DFT results

Crystal  Symmetry  Method  Mean plasma frequency [eV]
WSi  P213  r2SCAN, from the Fermi surface  4.12